First-principles data

Cs$_{2}$KPaSe$_{4}$ (P2/m) | r2SCAN+rVV10 | electron band mass 7.30 m0
Cs$_{4}$BeSb$_{2}$ (R$\bar{3}$m) | r2SCAN+rVV10 | electron band mass 0.38 m0
Hg$_{11}$Ga$_{4}$As$_{4}$Br$_{16}$ (C2/m) | r2SCAN+rVV10 | electron band mass 0.26 m0
V$_{4}$Rh$_{5}$As$_{5}$ (I$\bar{4}$) | DFT (r2SCAN) | electron band mass 1.10 m0
molybdic oxide (MoO$_{3}$) (P$\bar{1}$) | DFT (r2SCAN) | electron band mass 0.82 m0
KTcF$_{5}$ (C2/c) | DFT (r2SCAN) | electron band mass 1.30 m0
C26H30O19 (C2) | r2SCAN+rVV10 | electron band mass 38.00 m0
K$_{4}$BaBr$_{6}$ (Cmcm) | r2SCAN+rVV10 | electron band mass 0.61 m0
ZnFeF$_{4}$ (Cmmm) | r2SCAN+U | electron band mass 0.49 m0
C9H11Cl3N2O3 (P-1) | r2SCAN+rVV10 | electron band mass 11.00 m0
ErAl3C3 (P63/mmc) | DFT (r2SCAN) | electron band mass 0.32 m0
TlSrO$_{2}$Br (P2$_{1}$/m) | r2SCAN+rVV10 | electron band mass 0.59 m0
Ca$_{2}$YPaSb$_{4}$ (P2/m) | r2SCAN+rVV10 | electron band mass 0.48 m0
Rb3Al2(PO4)3 (Cmc21) | DFT (r2SCAN) | electron band mass 0.52 m0
Cu$_{3}$GaAl$_{2}$Se$_{6}$ (C2) | DFT (r2SCAN) | electron band mass 0.15 m0
NaZn(OH)$_{3}$·3H$_{2}$O (P$\bar{1}$) | r2SCAN+rVV10 | electron band mass 0.52 m0
C22H32N2O5 (P1) | r2SCAN+rVV10 | electron band mass 3.40 m0
Er6NiI10 (P-1) | r2SCAN+rVV10 | electron band mass 0.73 m0
Na$_{2}$SeF$_{6}$ (P$\bar{3}$1m) | DFT (r2SCAN) | electron band mass 1.80 m0
Na2Tl2PdO6 (C2/m) | DFT (r2SCAN) | electron band mass 0.51 m0
Ag$_{2}$InAsTe$_{4}$ (I$\bar{4}$) | r2SCAN+rVV10 | electron band mass 0.37 m0
Li3Pm2DyTe6 (C2/m) | r2SCAN+rVV10 | electron band mass 0.39 m0
SrCdMnF$_{6}$ (P4$_{2}$nm) | r2SCAN+U | electron band mass 0.55 m0
Ca$_{2}$GaTaO$_{6}$ (P2$_{1}$/c) | DFT (r2SCAN) | electron band mass 1.50 m0